Computed values

We ran r²SCAN+rVV10 on vacancy-compensated Lu-doped Pca2₁ Hf₀.₅Zr₀.₅O₂, Lu on 6.25% of cation sites and vacancies on 1.56% of O sites (epitaxially strained to the (001) plane of the polar phase at 0% biaxial strain, in its own lowest-energy orientation, single Hf₁₅Zr₁₅Lu₂O₆₃ SQS) (remark: not checked against measurements) and found that its energy relative to the polar orthorhombic Pca2_1 film is 0.0 meV per formula unit. We ran DFT (PBEsol) on vacancy-compensated Sr-doped Pca2₁ Hf₀.₅Zr₀.₅O₂, Sr on 3.12% of cation sites and vacancies on 1.56% of O sites (epitaxially strained to the (111) plane of the polar phase at -2% biaxial strain, in its own lowest-energy orientation, single Zr₁₆Hf₁₅SrO₆₃ SQS) (remark: not checked against measurements) and found that its energy relative to the polar orthorhombic Pca2_1 film is 0.0 meV per formula unit.